Task: estimate the r2SCAN on HSE06 geometries result for the vacancy-titanium pair (V_O–Ti_Hf) in ferroelectric orthorhombic HfO2 (charge -1, spin 1/2, on the O site with 4 Hf at a mean 2.18 Å, about C1 symmetry, nucleus: O with 1 Ti at 2.09 Å and 3 Hf at 2.15 to 2.27 Å, 2.09 Å from the atom with the most spin) (remark: the electron may be partly the host's own; the sign means little, as η is near 1).
Answer: CQ(¹⁷O) 1.02 MHz

Q: What does HSE06 give for B on Si's site next to S on O's site in alpha-quartz SiO2 (space group P3221) (charge 0, spin 1/2, about C1 symmetry, nucleus: S with 1 Si at 2.09 Å, part of the defect and with the most spin)?
A: The quadrupole coupling constant (QCC) eQV_zz/h for sulfur-33 is -42.5 MHz, the η is 0.77, the N↑ − N↓ in the atom's Voronoi cell is 0.870 electrons, the l = 0 projected spin population in the atom's PAW sphere is 0.015 electrons, the integrated p spin density inside the atomic PAW sphere is 0.517 electrons and the d-orbital spin population in the atom's PAW sphere is 0.002 electrons.

Task: estimate the ωB97M-V/SMD//B3LYP-D4 result for the fourth transition state (TS4) of HF attack on the Si-N bond of the silicon nitride model cluster Si(NH2)2(OH)-NHSiH3 in water (4 further explicit waters, etchant at 1 mol/L, associative path; at this point: Si-N breaks).
Answer: Si-N WBO (bond to leaving group) 0.10, IAO charge on the central Si atom 1.85 e and IAO charge on the leaving N -1.01 e

Q: What does optB88-vdW//rev-vdW-DF2 give for CH3CH2OH adsorbed on Rh(111) precovered with 9.9 F per nm² (1.01 nm² cell) (remark: the same calculation in rev-vdW-DF2 missed its lab check on clean surfaces)?
A: The surface binding energy of the adsorbate, Eb (negative if bound) is -1.77 eV and the change in adsorption energy relative to the clean surface (positive = weaker binding) is -0.96 eV.

Q: What does PBEsol ΔSCF on r2SCAN+rVV10 geometries give for a C atom (in C6H16NSi; bonded to H, N and 2 C; C-N 1.52 Å, C-C 1.53 Å) of reacted SiH3(NiPr2) (split into C6H16NSi (on Ga and O) and H (on Ga)) on bare (010)-oriented β-Ga2O3 surface (coverage 0.73 per nm²) (remark: not checked against measurements; the surface is metastable, as it has a lower form; other products may be lower)?
A: The core-level C 1s binding-energy shift (relative to C bonded to H, N and 2 C in gaseous SiH3(NiPr2)) is 0.31 eV.

Task: estimate the rev-vdW-DF2 result for Nb_4 cluster on β-Si3N4(10-10) with 4.5 NH2 and 4.5 NH groups per nm² (lowest form found, unreacted with the surface) (remark: the same calculation in r2SCAN+rVV10 missed its lab check; may include a change of the surface itself; rests on an intact structure that is metastable against reacting with the surface).
Answer: adatom detachment energy (one atom, final state an isolated adatom) 3.40 eV

Q: What does PBEsol on r2SCAN geometries give for F on O's site (2.0 Å into the amorphous HfO2 from the electrode's outer plane; nearest its centre are F at 0.0 Å, Hf at 2.1 Å and Hf at 2.1 Å) in a stack of amorphous HfO2 film with TiN(001) top and bottom electrodes (remark: atoms' shifts narrowly missed their lab check; one small model of the interface; the stack has a lower, rebuilt form)?
A: The defect-induced initial-state ΔEB(Hf 4f) for one atom at a distance of 3.4 Å from the defect center is 0.12 eV and the defect-induced initial-state ΔEB(Ti 2p) for one atom at a distance of 3.5 Å from the defect center is -0.04 eV.

Task: estimate the r2SCAN-D4//ωB97X-D3(BJ) result for the gas-phase insertion reaction of SiF2 with SiF4 giving SiF3SiF3.
Answer: heat of reaction ΔH at 298 K -131.7 kJ/mol

Task: estimate the PBEsol on r2SCAN geometries result for one impact of a neutral 25 eV F atom on freestanding monolayer h-BN (incident along the normal, on a line that passes 0.71 Å from B at the top and 0.73 Å from N at the top, slab at 0 K, at the moment of the greatest force on the projectile) (remark: not checked against measurements; one trajectory, not a mean).
Answer: E_pot relative to the resting slab plus the isolated projectile 10.99 eV

Q: What does r2SCAN ΔSCF on HSE06 geometries give for an O atom (bonded to 1 H at 0.97 Å and 3 Ga at 2.04 to 2.17 Å; bonded to the added H; 0.7 Å into the β-Ga2O3 from the interface) at interstitial H (charge +1; 0.1 Å into the amorphous Al2O3 from the interface) in a stack of a-Al2O3/(-201) β-Ga2O3 heterostructure (remark: atoms' shifts narrowly missed their lab check; one small model of the interface; the glass has partly ordered)?
A: The O 1s core-level binding-energy shift vs. the mean line in undefected β-Ga2O3 is 2.37 eV.

Q: What does RPBE//rev-vdW-DF2 give for Al(CH3)3 adsorbed on I-precovered (6.4 nm⁻²) Al-terminated Al3Ti(110) (1.4 nm² cell) (remark: the same calculation in rev-vdW-DF2 missed its lab check on clean surfaces; an adsorbed state may be short-lived; the layer has a lower arrangement that the search missed; it binds differently on the clean surface)?
A: The change in adsorption energy relative to the clean surface (positive = weaker binding) is 0.18 eV.

Task: estimate the optB88-vdW//rev-vdW-DF2 result for the reaction SiH3N(CH3)2* → SiH2N(CH3)2* + H* on Ni/Si-terminated NiSi(111) precovered with 1.9 (EtCp) per nm² (1.54 nm² cell) (remark: the same calculation in rev-vdW-DF2 missed its lab check on clean surfaces' barriers; the saddle has no imaginary mode on a rigid slab; any barrier to entering the layer is left out; the saddle is mainly another motion than the bond's breaking).
Answer: TS energy vs. gas-phase reactant -0.70 eV

Q: What does r2SCAN+rVV10 give for a wurtzite Al0.67Sc0.33N(0001) thin-film capacitor with its top and bottom Mo(110) electrodes shorted together (8 cation planes thick, ordered alloy with zigzag chains of the rarer cation, at -2% biaxial strain, bcc Mo strained to fit the film, abrupt single-domain model) (remark: the same calculation in HSE06 missed its lab check; the electrode is strained by up to 6.3%)?
A: The n-type SBH (polarization away from the interface) is 1.11 eV, the Φn (P pointing toward the interface) is 1.76 eV, the depth of the valence-band maximum below the electrode Fermi level (P away from the interface) is 2.49 eV and the hole barrier Φh at the interface with positive bound polarization charge is 1.84 eV.

Q: What does optB88-vdW on rev-vdW-DF2 geometries give for an ordered monolayer of the phosphonic acid C6H7O3P (R-PO(OH)2 → RPO3* + H2, R = phenyl) on bare Al(111) surface (remark: not checked against measurements; a thicker slab binds a little more weakly; a small difference, which magnifies errors)?
A: The reaction energy per additional molecule as coverage goes from 3.63 to 4.15 nm⁻² (negative if favourable) is -4.0 eV.

Task: estimate the PBEsol on rescaled r2SCAN geometries (VASP) result for Sc on Cd's site at the I2 stacking fault on (0001) in CdSe (space group P63mc) (charge +1) (remark: not checked against measurements; uncertain by about 0.01 eV from the potential step across the fault).
Answer: dopant segregation energy at the site closest to the fault plane, taken from the side of the polar fault with the lower dopant energy, negative values meaning segregation is favored 0.060 eV and dopant segregation energy at the most favorable site near the fault, taken from the side of the polar fault with the lower dopant energy, negative values meaning segregation is favored 0.026 eV

Task: estimate the r²SCAN result for a single layer of SnS-type SnSe (at -2% biaxial strain, in a form that is relaxed from a start with the two planes slid opposite ways, and the metals close together between the chalcogens, on the polar form's lattice) (remark: not checked against measurements).
Answer: E_tot w.r.t. the polar form 195.56 meV per 4-atom cell